Calculated properties

With r²SCAN+rVV10, we obtain for a two-dimensional crystal of Tl5InS4 in C2/m (1L) a theoretical band gap of 0.77 eV.
Calculations on the Y3AsS2(11-20) surface in P-3m1 (t_film = 7.9 Å) with DFT-HSE06 yield a theoretical band gap of 0.00 eV.